{"compound": "ZrTi3N4", "space_group": "C2/m, no. 12", "method": "DFT (LDA)", "average DOS within approximately ±0.2 eV of the Fermi level [states/eV per atom]": 0.391}
{"compound": "Pb2Si3C4Ge", "space_group": "P3m1, no. 156", "method": "DFT-PBE", "average DOS within approximately ±0.2 eV of the Fermi level [states/eV per atom]": 0.155}